Si(100)-2×1 saturated with one OH and one H per dimer (OH groups aligned on one side of the row), band of the bend of SiH bonded to three Si (2 modes per cell) at the reacting site before the step O-H* + O-HfCl3* → (O)2HfCl2* + HCl (earlier: HfCl4 binds at O-H and loses Cl as HCl), 1.2 nm² per periodic cell | r2SCAN+rVV10 (remark: not checked against measurements) | infrared band strength per cell for out-of-plane polarisation: 1.2 km/mol
(0001)-oriented β-Si3N4 with 6.0 OH and 6.0 NH surface species per nm², band of the symmetric C-H stretch of CH3 bonded to Si (3 modes per cell) at the reacting site after the step O-H* + SiMe3(NMe2) → O-SiMe3* + HNMe2, 1.5 nm² per periodic cell | PBEsol (remark: not checked against measurements; the product may have lower forms; rough, from few k-points) | I_IR per cell (in-plane, x + y): 4.9 km/mol
α-cristobalite SiO2(101) with 4.9 single silanols per nm², band of the bend of CH bonded to two C and Hf (the 6th highest in wavenumber of 6 such; 6 modes per cell) at the reacting site before the step O-Hf(C5H5)2Cl* + H2O → O-Hf(C5H5)2(OH)* + HCl (earlier: HfCp2Cl2 binds at O-H and loses Cl as HCl), 1.6 nm² cell | r2SCAN+rVV10 (remark: not checked against measurements) | infrared band strength per cell for out-of-plane polarisation: 46 km/mol
otherwise H-covered Ge(110), band of the bend of GeH bonded to three Ge (4 modes per cell) at the reacting site after the step SiH2Cl2(g) → SiHCl2* + H* (at two bonded surface atoms (bare Ge and bare Ge)), 1.4 nm² cell | r2SCAN+rVV10 (remark: not checked against measurements; the product may have lower forms) | infrared band strength per cell for out-of-plane polarisation: 2.2 km/mol
amorphous InGaZnO4 with 6.9 OH per nm², band of the O-H stretch of OH bonded to Ga (one mode per cell) at the reacting site after the step O-H* + AlMe3 → O-AlMe2* + CH4, 1.2 nm² cell | rev-vdW-DF2 (remark: not checked against measurements; one small patch, and a learned potential made the glass; the product may have lower forms) | infrared band strength per cell for out-of-plane polarisation: 6.0 km/mol
clean Ir(111), band of the antisymmetric deformation of CH3 bonded to Pt (6 modes per cell) at the reacting site after the step Pt(MeCp)Me3 → C9H15Pt* + H* (Pt(MeCp)Me3 dissociates at a C-H bond of the ring's methyl), 1.0 nm² per periodic cell | PBEsol (remark: not checked against measurements; the product may have lower forms) | infrared band strength per cell for out-of-plane polarisation: 6.9 km/mol
bare Ru(0001), band of the C-C stretch of CH bonded to two C and Co (the lower in wavenumber of 2 such; one mode per cell) at the reacting site after the step CoCp(CO)2 → Co(C5H5)(CO)* + CO*, 1.0 nm² cell | rev-vdW-DF2 (remark: not checked against measurements; the product may have lower forms) | infrared band strength per cell for out-of-plane polarisation: 0.4 km/mol
AlN(10-10) surface with each top-layer Al capped by one NH2 and each top-layer N by one H, band of the Al-N stretch of NH2 bonded to Al (mixed with the motion of the slab's own bonds; rock of NH2 bonded to Al; 5 modes per cell) at the reacting site after the step N-H* + HfCl4 → N-HfCl3* + HCl, 0.9 nm² per periodic cell | HSE06-D3(BJ) (remark: not checked against measurements; this method's intensities are noisy here, and weak ones by twofold or more; the product may have lower forms) | infrared band strength per cell for out-of-plane polarisation: 54 km/mol
adsorbate-free Si0.25Ge0.75(001)-2×1, band of the rock of PH2 bonded to Si (one mode per cell) at the reacting site after the step PH3(g) → PH2* + H* (at the two atoms of one dimer (bare Si and bare Si)), 2.5 nm² per periodic cell | PBEsol (remark: not checked against measurements; the product may have lower forms; rough, from few k-points) | I_IR per cell (in-plane, x + y): 82 km/mol
hydroxylated m-HfO2(-111) (2.3 terminal OH and 2.3 μ-OH per nm²), band of the bend of OH bonded to two Hf (the 2nd highest in wavenumber of 3 such; one mode per cell) at the reacting site after the step O-H* + HfCl4 → O-HfCl3* + HCl, 1.3 nm² per periodic cell | PBEsol (remark: not checked against measurements; the product may have lower forms; rough, from few k-points) | I_IR per cell (in-plane, x + y): 130 km/mol